Simulation summary

[r²SCAN] Cu3IrIn8 (Pm-3m) (remark: doubtful): average DOS within approximately ±0.4 eV of the Fermi level = 0.398 states/eV per atom, ΔE_mix vs. Fm-3m IrIn2 and Fm-3m CuIn2 = -1.756 meV atom⁻¹
[rev-vdW-DF2] niobium molybdenum telluride (Nb2MoTe6) (C2/m) (remark: doubtful): average DOS within approximately ±0.2 eV of the Fermi level = 0.359 states/eV per atom
[GGA-PBEsol] Au2Sn3 intermetallic (P63/mmc), (0001) face, 19.7 Å film: calculated bandgap = 0.00 eV
[GGA-PBEsol] YScSe2O6F2 (Pm): volume = 15.3 A^3/atom
[HSE] Ti4W4C5 (R3m), Hf substituting for Ti (3-fold site), 1 in 8: average DOS within approximately ±0.4 eV of the Fermi level = 0.336 states/eV per atom
[PBEsol+D3] CuSiF6 (P-1) (remark: doubtful): calculated largest eigenvalue gap in the neighborhood of the Fermi level = 4.606 eV
[HSE03] Ba3Mg2 intermetallic (P4/mmm), (101) face, 16.8 Å film: vacuum work function = 2.67 eV
[r²SCAN-L] Nb3MoRu2 (Cmmm), (100) surface, 8.9 Å film: average DOS within approximately ±0.2 eV of the Fermi level = 0.888 states/eV per atom